Calculated properties

Al3PtRu4Ti2 [R3m] by r2SCAN meta-GGA => a 4.283 angstrom, lattice parameter c 26.20 angstrom, ρ 9.288 g/cm3, average nearest-neighbour interatomic distance 2.577 angstrom, d_min(Ru–first shell) 2.525 angstrom, maximum first-shell bond length around ruthenium 3.049 angstrom
Cd7ZnSe8 [P3m1] by LAK => calculated lowest direct band-gap energy E_dir 1.451 eV